According to r2SCAN+rVV10, wurtzite ZnO with 50% Mg on the cation sublattice ((0001) film at -3% biaxial strain, one quasi-random Zn24Mg24O48 cell, uniform polarization reversal through the layered hexagonal structure) has a transition-state cell volume normalised by the number of cation sites of 21.73 Å3, a transition-state c/a ratio of 1.606 and a calculated bandgap energy (at the transition state) of 2.37 eV. According to r2SCAN+rVV10, HfO₂:Mg (3.12 cat%) in the monoclinic P21/c phase with compensating V_O on 1.56% of sites (clamped to the polar phase's (111) plane at +1% biaxial strain, in its own lowest orientation, one quasi-random Hf31MgO63 cell) has a cell volume normalized per cation site of 32.72 Å3 and a mean of the two in-plane normal stresses (positive in tension) of -5.4 GPa.